Computed values

the D022 Al3Ta(100) surface in I4/mmm, no. 139 (3.9 Å film) was studied in GGA-PBE, where its mean distance to the nearest neighbour equals 2.682 Å, its distance between the film's outermost nuclei equals 1.902 Å and its shortest distance between two atoms equals 2.653 Å.
Within GGA-PBEsol, the 2H-ZnSe(11-20) surface (7.9 Å film) is found to have a mean distance to the nearest neighbour of 2.389 Å, a distance between the film's outermost nuclei of 6.310 Å and a shortest distance between two atoms of 2.368 Å.